First-principles data

When a complex of a hafnium dopant on a silicon site and an interstitial copper atom in alpha-quartz SiO2 (space group P3_221) (charge 0, spin 1/2, about C1 symmetry, nucleus: Cu with 2 O at 2.14 to 2.17 Å and 1 Hf at 2.61 Å, part of the defect and with the most spin) is calculated with DFT-HSE06 (remark: transition-metal guests' couplings missed their lab check; this charge is never the stable one; much of the isotropic part may be the PAW potential's error; the orbital term is left out, and may be large), the principal ⁶³Cu hyperfine value (smallest in size) is 4246 MHz, the principal ⁶³Cu hyperfine value (middle in size) is 4252 MHz, the principal ⁶³Cu hyperfine value (largest in size) is 4329 MHz and the core-polarization part of the isotropic ⁶³Cu hyperfine coupling is 29.0 MHz.